Computed values

When Ce-substituted Pca2₁ Hf0.5Zr0.5O2, 12.5% of cation sites (epitaxially strained to the (111) plane of the polar phase at +2% biaxial strain, in its own lowest-energy orientation, single Hf14Zr14Ce4O64 SQS) is calculated with HSE06 on r²SCAN+rVV10 geometries (remark: not checked against measurements), the E_HOMO − E_HOMO(polar Pca2_1 film), anion-aligned is 0.00 eV and the CBM relative to the polar Pca21 film's CBM, anion-aligned is 0.00 eV. When Ba-doped, O-deficient tetragonal Hf0.5Zr0.5O2 (P42/nmc) with Ba on 6.25% of cation sites and compensating vacancies on 3.12% of O sites (epitaxially strained to the (001) plane of the polar phase at -2% biaxial strain, in its own lowest-energy orientation, single Hf15Zr15Ba2O62 SQS) is calculated with HSE06 on r²SCAN+rVV10 geometries (remark: not checked against measurements; the tetragonal cell is distorted, and is tetragonal only on average), the E_HOMO − E_HOMO(polar Pca2_1 film), anion-aligned is -0.10 eV and the CBM relative to the polar Pca21 film's CBM, anion-aligned is 0.00 eV. When polar orthorhombic (Pca21) ZrO2 with La on 12.5% of the cation sites and compensating vacancies on 3.12% of the O sites (epitaxially strained to the (001) plane of the polar phase at 0% biaxial strain, in its own lowest-energy orientation, single Zr28La4O62 SQS) is calculated with HSE06 on r²SCAN+rVV10 geometries (remark: not checked against measurements; the polar phase is strongly distorted; the best-oriented polar phase is strongly distorted), the E_HOMO − E_HOMO(polar Pca2_1 film), anion-aligned is 0.00 eV and the CBM relative to the polar Pca21 film's CBM, anion-aligned is 0.00 eV. We ran HSE06 on r²SCAN+rVV10 geometries on tetragonal (P42/nmc) HfO2 with Sn on 6.25% of the cation sites (clamped to the polar phase's (111) plane at -2% biaxial strain, in its own lowest orientation, one quasi-random Hf30Sn2O64 cell) (remark: not checked against measurements; the tetragonal cell is distorted, and is tetragonal only on average) and found that its E_HOMO − E_HOMO(polar Pca2_1 film), anion-aligned is -0.11 eV and its CBM relative to the polar Pca21 film's CBM, anion-aligned is -0.21 eV.